Computed values

Compound & Symmetry & System & Theory & Remark & Strain-induced shift in formation energy under +2% in-plane biaxial strain on (001), q = +1, E$_F$ = E$_{VBM}$ [meV] \\
\hline
wurtzite AlN & P63mc & Sc on Al's site next to Y on Al's site, in its lowest form at each charge & HSE06 & the pair may not be bound; a charge isn't stable at this strain; not checked against measurements & -800 \\
4H-silicon carbide & P6$_3$mc & germanium dopant on a silicon site complexed with a boron dopant on a carbon site (Ge$_{Si}$–B$_{C}$), most stable geometry for each charge state & HSE06 & the spin is unsure; a charge isn't stable at this strain; not checked against measurements & -151 \\